Q: What does HSE give for monoclinic manganese tetraphosphide (001) (space group Cc, monoclinic) (P termination above P and Mn, from the bulk band edges)?
A: The valence band maximum below the vacuum level is 5.83 eV.